Calculated properties

r2SCAN meta-GGA predicts that Co3Ta in P63/mmc has a formation energy of -0.1 eV/atom.
r2SCAN meta-GGA predicts that AsCsSiTe in P63mc has a formation energy of -0.6 eV/atom.
r2SCAN meta-GGA gives PbF2 in Fm-3m a formation energy of -2.6 eV/atom. In the lab, PbF2 (Fm-3m) shows a formation enthalpy of -2.3359 eV/atom (beta).
r²SCAN+rVV10 gives NbNiTe2 in Pmna a formation energy of -0.5 eV/atom.